Computed values

Calculations on the C15 MgCu₂(111)/hexagonal WN(0001) interface with r²SCAN+rVV10 yield a work of separation of 4.93 J/m², a shortest interfacial contact distance of 2.64 Å and a contact potential across the interface of -0.78 eV.
With r²SCAN+rVV10, we obtain for the orthorhombic YAlO₃(100)/cubic RuAl(110) interface (remark: an idealized interface; this method failed its lab check) an inverse interfacial capacitance density at fixed ionic positions of -0.8 m²/F and an extra SiO₂-equivalent thickness with electronic screening only of -0.3 Å.
Calculations on monolayer MoSe2 on RuAl(110) with r²SCAN+rVV10 with HSE06 band edges (remark: this method failed a lab check: a barrier's change between two contacts, against spectra) yield a Schottky barrier to the conduction band of 0.81 eV and a Schottky barrier to the valence band of 0.995 eV.
With r²SCAN+rVV10, we obtain for the rhombohedral SrSn₂As₂(0001)/tetragonal Zr₃GeO₈(001) interface (remark: this method failed a lab check: work of separation) a work of separation of 0.40 J/m².
With r²SCAN+rVV10, we obtain for the marcasite-type NiSb₂(101)/cubic VN(100) interface a work of separation of 1.07 J/m², a shortest interfacial contact distance of 2.78 Å and a contact potential across the interface of 0.91 eV.
Calculations on Hf2Si on Si(001), with segregated As with r2SCAN yield an energy per unit interface area of 1.04 J/m².
Calculations on H_i at the TiN(001)/In₀.₅Ga₀.₅As(001) interface (0.72 x 10^14 cm^-2) with r2SCAN (remark: the contact is strongly strained; an idealized interface; this method failed its lab check on Si and Ge) yield an impurity segregation energy (interface minus bulk In₀.₅Ga₀.₅As) of -1.62 eV and an impurity segregation energy (interface minus bulk TiN) of -2.49 eV.
Calculations on TiSi(101)/Si(001) interface with Sb substituted for Si (0.84 x 10^14 cm^-2) with r2SCAN (remark: a nearly equal site gives another shift; an idealized interface; this method failed its lab check) yield an E_seg (from bulk Si) of -0.77 eV, an impurity segregation energy (interface minus bulk TiSi) of -1.43 eV and a ΔφBn, doped minus clean interface of -0.17 eV.
Calculations on I41/amd Sn(110) on P42/nmc HfO2(101) with r²SCAN+rVV10 with HSE06 band edges (remark: this method failed a lab check: a barrier's change between two metals on one substrate) yield a Schottky barrier to the conduction band of 2.34 eV and a Schottky barrier to the valence band of 3.96 eV.
Calculations on a film of a-Pr₂Zr₂O₇ on 4H-SiC with dielectric-dependent PBE0 (remark: a learned potential made the glass; 4f levels left out) yield a calculated insulator bandgap Eg of 5.554 eV.
Calculations on CdS0.5625Te0.4375/CdSe0.8125Te0.1875 on GaSb(110) with HSE06 + SOC yield a conduction band offset Ec(CdSe₀.₈₁₂₅Te₀.₁₈₇₅) − Ec(CdS₀.₅₆₂₅Te₀.₄₃₇₅) of -0.143 eV, a valence band offset Ev(CdS₀.₅₆₂₅Te₀.₄₃₇₅) − Ev(CdSe₀.₈₁₂₅Te₀.₁₈₇₅) of 0.028 eV, a calculated Eg(CdS₀.₅₆₂₅Te₀.₄₃₇₅) of 1.317 eV and a calculated Eg(CdSe₀.₈₁₂₅Te₀.₁₈₇₅) of 1.202 eV.
With r2SCAN, we obtain for MgEr on ZnO(000-1) an energy per unit interface area of -9.04 J/m².
With r²SCAN+rVV10 with HSE06 band edges, we obtain for a film of cubic BeSe(110) on cubic HfO₂(110) a valence band offset Ev(BeSe) − Ev(HfO₂) of 3.30 eV and a conduction band offset Ec(BeSe) − Ec(HfO₂) of 1.20 eV.
With r²SCAN with HSE06 band edges, we obtain for the ErSb/Si(111) metal-semiconductor junction (remark: this method failed its lab check; 4f levels left out) a Schottky barrier to the conduction band of 0.64 eV and a Schottky barrier to the valence band of 0.48 eV.
Calculations on a film of orthorhombic Ag₃PSe₄(010) on InSe(0001) [P6̄m2] with r²SCAN+rVV10 with HSE06 band edges yield a valence band offset Ev(Ag₃PSe₄) − Ev(InSe) of 0.01 eV and a conduction band offset Ec(Ag₃PSe₄) − Ec(InSe) of 0.24 eV.
With r²SCAN+rVV10, we obtain for the cubic MgAg(111)/cubic LaMg₂(111) interface a work of separation of 1.96 J/m², a shortest interfacial contact distance of 2.71 Å and a contact potential across the interface of 0.81 eV.
Calculations on the orthorhombic PtSi(011)/orthorhombic BaMgF₄(010) interface with r²SCAN+rVV10 yield a shortest interfacial contact distance of 1.75 Å and an interface dipole potential step ΔV of 1.85 eV.
With r²SCAN+rVV10, we obtain for the orthorhombic RuP₂(010)/monoclinic HgCdO₂(111̄) interface a work of separation of 1.55 J/m², a shortest interfacial contact distance of 1.53 Å and an interface dipole potential step ΔV of 0.07 eV.
Calculations on a film of a-Ta₀.₉Ge₀.₁O₂.₄₅ on GaN with dielectric-dependent PBE0 (remark: a learned potential made the glass) yield a calculated insulator bandgap Eg of 5.770 eV.
Calculations on the NiZn/GaN(0001) metal-semiconductor junction with r2SCAN yield an energy per unit interface area of 1.42 J/m².
With r²SCAN+rVV10 with HSE06 band edges, we obtain for the tetragonal Ta₂Ni(101)/chalcopyrite CuInTe₂(103) interface (remark: this method failed a lab check: a barrier's change between two metals on one substrate) a Schottky barrier to the conduction band of 0.51 eV and a Schottky barrier to the valence band of 0.32 eV.
Calculations on InAlSb (In fraction 0.75)/InAlSb (In fraction 0.625), strained to InSb (110) with HSE06 + SOC yield a conduction band offset Ec(In₀.₆₂₅Al₀.₃₇₅Sb) − Ec(In₀.₇₅Al₀.₂₅Sb) of 0.075 eV, a valence band offset Ev(In₀.₇₅Al₀.₂₅Sb) − Ev(In₀.₆₂₅Al₀.₃₇₅Sb) of 0.027 eV, a calculated Eg(In₀.₇₅Al₀.₂₅Sb) of 0.326 eV and a calculated Eg(In₀.₆₂₅Al₀.₃₇₅Sb) of 0.428 eV.
With r²SCAN+rVV10, we obtain for the C15 PrMg₂(110)/β′-TaRu(101) interface a work of separation of 2.83 J/m², a shortest interfacial contact distance of 2.80 Å and a contact potential across the interface of -1.50 eV.
With r2SCAN, we obtain for TiPdGe on GaN(10-10) an energy per unit interface area of 0.77 J/m².
With r²SCAN+rVV10, we obtain for P42/mnm MoO2(001) on Fd-3m TiW(100) [bcc (100)] a work of separation of 3.97 J/m², a shortest interfacial contact distance of 1.86 Å and a contact potential across the interface of 0.62 eV.
With r2SCAN, we obtain for the Si/Si₀.₇₅Ge₀.₂₅(001) heterostructure with In replacing an interfacial Ge or Si atom (1.66 x 10^14 cm^-2) (remark: the alloy is an ordered stand-in) an impurity segregation energy (interface minus bulk Si₀.₇₅Ge₀.₂₅) of -0.03 eV, an E_seg (from bulk Si) of -0.16 eV and an energy of transfer from bulk Si₀.₇₅Ge₀.₂₅ to bulk silicon of 0.13 eV.
With r²SCAN+rVV10, we obtain for I41/amd HfSiO4(101) on monolayer WS2 (remark: this method missed its lab check) a film k-value (static, out-of-plane) of 11.5.
Calculations on a film of orthorhombic CrSBr(001) on α-CdP₂(010) with r²SCAN+rVV10 with HSE06 band edges yield a valence band offset Ev(CrSBr) − Ev(CdP₂) of -0.90 eV and a conduction band offset Ec(CrSBr) − Ec(CdP₂) of -1.28 eV.
Calculations on the tetragonal FePt(001)/cubic ScSb(100) interface with r²SCAN+rVV10 yield a work of separation of 2.46 J/m², a shortest interfacial contact distance of 2.63 Å and a contact potential across the interface of 0.86 eV.
Calculations on the Zr₂Pd/AlGaN₂(0001) metal-semiconductor junction with r2SCAN yield an energy per unit interface area of -0.69 J/m².
Calculations on P6222 NbSi2(10-10) on R-3m CdCl2(0001) with r²SCAN+rVV10 (remark: this method failed a lab check: work of separation) yield a work of separation of 0.66 J/m².
Calculations on the cubic V₃Si(110)/tetragonal AgGaSe₂(110) interface with r²SCAN+rVV10 with HSE06 band edges (remark: this method failed a lab check: a barrier's change between two metals on one substrate) yield a Schottky barrier to the conduction band of 0.42 eV and a Schottky barrier to the valence band of 0.97 eV.